Computed values

We ran GGA-PBE on monoclinic SnFeF5 (P2_1) and found that its magnetization M is 0.0 μ_B/atom.

When cubic PuBa2NaO6 (Fm-3m) is calculated with r2SCAN meta-GGA, the magnetization M is 0.0 μ_B/atom.

We ran r2SCAN+U on monoclinic FeNiMgO4 (C2/m) (remark: the magnetic order is undecided) and found that its magnetization M is 0.7 μ_B/atom.

When cubic Re4Cu3O12 (Im-3) is calculated with r2SCAN meta-GGA, the magnetization M is 0.0 μ_B/atom.

We ran r2SCAN meta-GGA on cubic Co2MnLi (Fm-3m) and found that its magnetization M is 0.0 μ_B/atom.

We ran r2SCAN meta-GGA on NbW (Pm-3m) and found that its magnetization M is 0.0 μ_B/atom.

When trigonal Zr3Ni5Te6 (P31m) is calculated with r2SCAN+rVV10, the magnetization M is 0.0 μ_B/atom.

We ran r2SCAN+rVV10 on monoclinic HgSb2Se4 (C2/m) and found that its magnetization M is 0.0 μ_B/atom.

We ran r2SCAN+rVV10 on monoclinic GdRbSiS4 (P2_1) (remark: the magnetic order is undecided) and found that its magnetization M is 0.0 μ_B/atom.

We ran GGA-PBE on rhombohedral VTiO3 (R3c) and found that its magnetization M is 0.0 μ_B/atom.

We ran r2SCAN meta-GGA on cubic HgPd2Gd (Fm-3m) (remark: the magnetic order is undecided) and found that its magnetization M is 0.0 μ_B/atom.

When rhombohedral calcium nitride bromide (Ca2NBr) (R-3m) is calculated with r2SCAN+rVV10, the magnetization M is 0.0 μ_B/atom.

We ran r2SCAN+rVV10 on SrIBr (Pbcm) and found that its magnetization M is 0.0 μ_B/atom.

When FeSI (I212121) is calculated with r2SCAN meta-GGA, the magnetization M is 0.0 μ_B/atom.

We ran r2SCAN+rVV10 on tetragonal rubidium tetrachloropalladate (Rb2PdCl4) (I4/mmm) and found that its magnetization M is 0.0 μ_B/atom.

When tetragonal Zn4KSb3 (P4/mmm) is calculated with r2SCAN+rVV10, the magnetization M is 0.0 μ_B/atom.

When rhombohedral Ta2Ti7C6 (R-3) is calculated with r2SCAN meta-GGA (remark: the magnetic order is undecided), the magnetization M is 0.1 μ_B/atom.

We ran r2SCAN meta-GGA on orthorhombic UCsO3I (Cmcm) and found that its magnetization M is 0.0 μ_B/atom.

When rhombohedral Cu7S8 (R-3m) is calculated with GGA-PBE, the magnetization M is 0.0 μ_B/atom.

When monoclinic Ba4Mg3C8O22 (C2) is calculated with PBE0, the magnetization M is 0.0 μ_B/atom.

When cubic NiSb3 (Im-3) is calculated with r2SCAN meta-GGA, the magnetization M is 0.0 μ_B/atom.

We ran r2SCAN+rVV10 on Na3Mn3BiP2 (Pmmn) and found that its magnetization M is 0.0 μ_B/atom.

When defect stannite In2HgTe4 is calculated with r2SCAN+rVV10, the magnetization M is 0.0 μ_B/atom.

When orthorhombic ReNiBi2AcO9 (Pna2_1) is calculated with r2SCAN+U (remark: the magnetic order is undecided), the magnetization M is 0.1 μ_B/atom.